DFT results

Crystal; Case; Theory; Remark; Nuclear quadrupole coupling constant C_Q of ¹⁷O [MHz]
low-density amorphous InGaZnO4 (4.75 g/cm³); "O atom (bonded to 2 In and 1 Zn; 3.19 Å from the defect) at interstitial H (charge -1; as a hydroxyl; nearest metals Zn at 2.6 Å, Zn at 2.7 Å, In at 3.0 Å, Ga at 3.5 Å and In at 3.8 Å)"; HSE06 on r²SCAN geometries; "such values missed their lab check; a learned potential made the glass; the structure isn't a minimum in HSE06; metals trap two of the electrons, and in HSE06 such forms are almost never as stable as charge +1; includes a lasting rearrangement of the glass"; 4.88
indium zinc oxide (amorphous, 1 In per 1 Zn); "O atom (bonded to 2 In and 2 Zn; 2.82 Å from the defect) at interstitial H (charge -1; as H on metal; nearest metals Zn at 1.7 Å, Zn at 1.8 Å, Zn at 2.8 Å, Zn at 3.1 Å and In at 3.5 Å)"; LAK on r²SCAN geometries; "such values missed their lab check; a learned potential made the glass; usually not the lowest form at this charge"; 2.68